Calculated properties

the aqueous cleavage of the V-O bond of VO(OH)2-OVO(OH)2 (a cluster model of V2O5) by acid hydrolysis with H3O⁺, 3 further explicit waters, etchant at 1 mol/L, hydrolysis
functional: ωB97M-V/SMD//B3LYP-D4
remark: this method missed its lab check; the metal has fewer neighbors than in many solids, so may react far more easily than its film; the metal may hold too few waters; ωB97M-V's barriers on metals are below measured ones; forms with a further bridge, which can be much lower, were left out
common logarithm of the transition-state theory (TST) rate per bond per second in 1 molar etchant at 25 °C: 1.2

layered hexagonal GaN alloyed with In (16.7% of the cation sublattice), flat layers imposed, epitaxial constraint: wurtzite-phase (0001), biaxial strain -2%, single quasirandom configuration, Ga₄₀In₈N₄₈
functional: r²SCAN+rVV10
CN_eff(Ga): 3.1
mean bond length of gallium atoms: 1.837 Å
CN_eff(In): 3.6
mean bond length of indium atoms: 2.067 Å
CN_eff(N): 3.0
mean bond length of nitrogen atoms: 1.856 Å